First-principles data

YTlSSe [P63mc], (11-20) surface, 4.0 Å film by HISS => calculated smallest direct gap 3.678 eV
MgHgSe2 [I-42d, tetragonal] by DFT (LDA) => calculated smallest direct gap 0.622 eV
AlP3 [R-3m, rhombohedral], (10-11) slab, 10.2-Å-thick slab by rev-vdW-DF2 => calculated smallest direct gap 1.072 eV
LaPtAs [I41md], (110) surface, 5.9 Å film by DFT (r2SCAN) => calculated smallest direct gap 0.454 eV
InGaF6 [R-3, rhombohedral], (11-20) slab, 5.2-Å-thick slab by DFT (LDA) => calculated smallest direct gap 3.663 eV
CdHg2S3 [Imm2, orthorhombic], (100) slab, 6.2-Å-thick slab by hybrid DFT (HSE06) => calculated smallest direct gap 1.982 eV
YH2Cl [P6/mmm, hexagonal], (11-20) slab, 3.8-Å-thick slab by hybrid DFT (HSE06) => calculated smallest direct gap 4.040 eV
RbAgO2 [Cmcm, orthorhombic] by hybrid DFT (HSE06) => calculated smallest direct gap 3.257 eV
Ga2NP [Pmc2_1, orthorhombic], (110) slab, 15.2-Å-thick slab by hybrid DFT (HSE06) => calculated smallest direct gap 1.841 eV
Mg2PbF6 [P-31m, trigonal] by HSEsol => calculated smallest direct gap 6.671 eV
Ac2S2Te [P-3m1, trigonal], (11-20) slab, 9.7-Å-thick slab by DFT (r2SCAN) => calculated smallest direct gap 2.411 eV
TiGeTe6 [C2/m, monoclinic] by r2SCAN+D3(BJ) => calculated smallest direct gap 0.505 eV
CaCuSb [P6_3/mmc, hexagonal], (11-20) slab, 8.8-Å-thick slab by DFT (r2SCAN) => calculated smallest direct gap 1.011 eV
SnGeSiO6 [P312, trigonal], (11-20) slab, 9.6-Å-thick slab by DFT (r2SCAN) => calculated smallest direct gap 2.207 eV
Rb2Te5 [C2/m], (001) surface, 15.3 Å film by hybrid DFT (HSE06) => calculated smallest direct gap 0.924 eV
CuBO2 [I-42d, tetragonal], (110) slab, 15.2-Å-thick slab by DFT (r2SCAN) => calculated smallest direct gap 1.304 eV